1. hexagonal Cu3Sn (space group P6_3/mmc, no. 194): linear response in r2SCAN electron-phonon mass enhancement parameter λ at the r2SCAN level 0.31
2. hexagonal GaTi3N2 (space group P6_3/mmc, no. 194): linear response in r2SCAN electron-phonon mass enhancement parameter λ at the r2SCAN level 0.59